| crystal | space group | method | volume per atom [Å^3/atom] |
|---|---|---|---|
| B₂NP | R3m, no. 160 | DFT-PBEsol | 9 |